Within r2SCAN+rVV10//rev-vdW-DF2, scission of surface-bound CCCHCHCC into surface-bound CCHCHCC and a carbon adatom on Ir(100) (remark: the same calculation in rev-vdW-DF2 missed its lab check) is found to have an energy barrier for the surface reaction from the adsorbed initial state of 1.42 eV.

the dissociation Rh(PF3)2* → Rh(PF3)* + PF3* on the Si-terminated RhSi(011) surface (MnP structure, axis setting b < a < c) precovered with 12.6 Si atoms per nm² (1.58 nm² cell) was studied in r2SCAN+rVV10//rev-vdW-DF2 (remark: the same calculation in rev-vdW-DF2 missed its lab check on clean surfaces' barriers; the barrier may be too high, as the path starts above the reactants' lowest state; the search may have missed a lower arrangement of the layer), where its energy barrier for the surface reaction from the adsorbed initial state equals 0.58 eV, its Ea of the reverse step, with the products adsorbed apart as the reference equals 0.72 eV and its ΔETS relative to the clean surface (gas-phase reference for both) equals -0.73 eV.

the reaction Rh(acac)(cod)* → Rh(cod)* + acac* on Rh(100) (acac: acetylacetonate, cod: 1,5-cyclooctadiene) was studied in r2SCAN+rVV10//rev-vdW-DF2 (remark: the same calculation in rev-vdW-DF2 missed its lab check), where its energy barrier for the surface reaction from the adsorbed initial state equals 0.67 eV and its transition-state energy referenced to the vapor-phase reactant equals -3.33 eV.

the surface dissociation step O2(ad) → 2 O(ad) on ruthenium(0001) with a pre-existing chlorine coverage of 5.9 atoms per nm² (1.02 nm² cell) was studied in RPBE//rev-vdW-DF2, where its energy barrier for the surface reaction from the adsorbed initial state equals 0.05 eV and its Ea of the reverse step, with the products adsorbed apart as the reference equals 3.26 eV.

Within r2SCAN+rVV10//rev-vdW-DF2, the elementary step MoO2I2* → MoO2I* + I* on Zn-covered Mo(110) with 14.3 preadsorbed Zn atoms per nm² (1.12 nm² cell) (remark: the same calculation in rev-vdW-DF2 missed its lab check on clean surfaces' barriers; an adsorbed state may be short-lived; it may split as it lands) is found to have an energy barrier for the surface reaction from the adsorbed initial state of 0.03 eV.

Within r2SCAN+rVV10//rev-vdW-DF2, HF_ads → F_ads + H_ads on RuAl(110), Al/Ru-terminated (remark: the same calculation in rev-vdW-DF2 missed its lab check; the slab's lower magnetic state isn't used) is found to have an energy barrier for the surface reaction from the adsorbed initial state of 0.23 eV and a transition-state energy referenced to the vapor-phase reactant of -0.11 eV.

the reaction Cu(P(CH3)3)(acac)* → Cu(CH3C(O)CHC(CH2)O)(P(CH3)3)* + H* on Al-terminated θ-CuAl2(001) precovered with 16.4 H per nm² (1.83 nm² cell, acac: acetylacetonate) was studied in RPBE//rev-vdW-DF2 (remark: the surface itself rearranges; a bond is so stretched that an adsorbate may be little more than its pieces; the layer rearranges into a higher form than its reference, and a lower one may exist; an adsorbed state may be short-lived; it may split as it lands; may include a further rebuilding of the surface; a lower path, on which other bonds change too, may exist; the reactant is unbound in this method, so this means little), where its energy barrier for the surface reaction from the adsorbed initial state equals 2.04 eV.

Within r2SCAN+rVV10//rev-vdW-DF2, the surface step Al(CH3)3* → Al(CH3)2* + CH3* on Al-terminated ZrAl3(110) with the D0₂₃ structure (remark: the same calculation in rev-vdW-DF2 missed its lab check; it probably has a faster way to split; further bonds break past the saddle; the top lies below the separated reactants or products) is found to have an energy barrier for the surface reaction from the adsorbed initial state of 0.04 eV and a transition-state energy referenced to the vapor-phase reactant of -1.40 eV.

Within rev-vdW-DF2, the elementary step SiH3SiH2SiH2* → SiH3SiH2* + SiH2* on CoSi2(110) with mixed Co/Si termination (remark: this method missed its lab check; a bond is so stretched that an adsorbate may be little more than its pieces; the barrier may be far too high, as the path may not begin at the reactant's lowest pose) is found to have an energy barrier for the surface reaction from the adsorbed initial state of 0.69 eV.

Within RPBE//rev-vdW-DF2, the elementary step SiCl2I* + * → SiCl2* + I* on Mo5Si3(110) with Si termination (remark: the saddle is mainly another motion than the bond's breaking; the top lies below the separated reactants or products) is found to have an energy barrier for the surface reaction from the adsorbed initial state of -0.37 eV.

Within rev-vdW-DF2, the surface reaction C2H5* → CH3* + CH2* on C54 TiSi2(131) (Si/Ti termination, a < b < c setting) (remark: this method missed its lab check) is found to have an energy barrier for the surface reaction from the adsorbed initial state of 1.08 eV.

the cleavage of surface-bound AlF into adsorbed Al and F atoms on the Al-terminated (10-11) facet of Ni2Al3 was studied in r2SCAN+rVV10//rev-vdW-DF2 (remark: the same calculation in rev-vdW-DF2 missed its lab check), where its energy barrier for the surface reaction from the adsorbed initial state equals 0.71 eV and its transition-state energy referenced to the vapor-phase reactant equals -1.71 eV.

Hf(NH3)F4(ads) → Hf(NH2)F4(ads) + H(ads) on HfN(100) with mixed Hf/N termination was studied in rev-vdW-DF2 (remark: this method missed its lab check), where its energy barrier for the surface reaction from the adsorbed initial state equals 1.08 eV.

Within rev-vdW-DF2, the step CHCHCCC* → CHCHC* + C2* on the (001) surface of η2-CuAl (b < c < a) with Al/Cu termination (remark: this method missed its lab check; the surface itself rearranges) is found to have an energy barrier for the surface reaction from the adsorbed initial state of 1.51 eV.

Within rev-vdW-DF2, the dissociation of Mo(NH3)(PF3)5* into Mo(NH3)(PF3)4* and PF3* on Mo/N-terminated β-Mo2N(001) (remark: this method missed its lab check; a lower path, on which other bonds change too, may exist; only an estimate, as no saddle converged) is found to have an energy barrier for the surface reaction from the adsorbed initial state of 1.32 eV.

Within RPBE//rev-vdW-DF2, SiH3Cl(ads) → SiH3(ads) + Cl(ads) on Si-terminated IrSi(011), axes b < a < c, at an Si precoverage of 7.6 nm⁻² (1.57 nm² cell) (remark: the reactant is unbound in this method, so this means little) is found to have an energy barrier for the surface reaction from the adsorbed initial state of 0.69 eV.

Within RPBE//rev-vdW-DF2, the reaction SiBr2CH3* → CH3* + SiBr2* on Mo/Si-terminated tetragonal MoSi2(110) is found to have an energy barrier for the surface reaction from the adsorbed initial state of 1.52 eV.

Within rev-vdW-DF2, dissociation of adsorbed WO2Cl2 into WO2Cl* and Cl* on Si-terminated WSi2(112) (tetragonal phase) bearing 4.0 N(CH3)2 per nm² (1.24 nm² cell) (remark: this method missed its lab check on clean surfaces' barriers; the surface itself rearranges; the layer rearranges into a higher form than its reference, and a lower one may exist; the saddle has no imaginary mode on a rigid slab) is found to have an energy barrier for the surface reaction from the adsorbed initial state of 0.80 eV.

SiHCl3* → SiCl3* + H* on Co/Si-terminated CoSi(100) with 1.3 iPr-amd per nm² (1.56 nm² cell, iPr-amd: N,N'-diisopropylacetamidinate) was studied in optB88-vdW//rev-vdW-DF2 (remark: the same calculation in rev-vdW-DF2 missed its lab check on clean surfaces' barriers), where its energy barrier for the surface reaction from the adsorbed initial state equals 0.53 eV.

Within optB88-vdW//rev-vdW-DF2, Ni(CO)2(a) → Ni(CO)(a) + CO(a) at the Al-terminated NiAl(100) surface (remark: the same calculation in rev-vdW-DF2 missed its lab check) is found to have an energy barrier for the surface reaction from the adsorbed initial state of 0.66 eV.

Within optB88-vdW//rev-vdW-DF2, the reaction Pt(CH3)2(cod)* → Pt(cyclo[CH2CH2CHCHCH2CHCHCH])(CH3)2* + H* on Pt(111) (cod: 1,5-cyclooctadiene) (remark: the same calculation in rev-vdW-DF2 missed its lab check; it probably has a faster way to split) is found to have an energy barrier for the surface reaction from the adsorbed initial state of 0.49 eV and a transition-state energy referenced to the vapor-phase reactant of -1.70 eV.

Within r2SCAN+rVV10//rev-vdW-DF2, the reaction Ni(iPr-dad)2* → Ni(iPr-dad)* + iPr-dad* on Ni/Si-terminated NiSi(111) precovered with 3.9 Cl per nm² (1.54 nm² cell, iPr-dad: 1,4-diisopropyl-1,4-diazabutadiene) (remark: the same calculation in rev-vdW-DF2 missed its lab check on clean surfaces' barriers; includes a transfer of charge that depends on the cell, and is probably overstated; the search may have missed a lower arrangement of the layer) is found to have an energy barrier for the surface reaction from the adsorbed initial state of 1.56 eV.